Crystal & Symmetry & Functional & Remark & Formation energy referenced to the R$\bar{3}$m phases of BaPb$_{3}$ and BaGe$_{3}$ [meV/atom] \\
\hline
PbBaGe$_{2}$ & C2/m, no. 12 & DFT (r2SCAN) & doubtful: the cell and its end members may not have kept one structure & 55.19 \\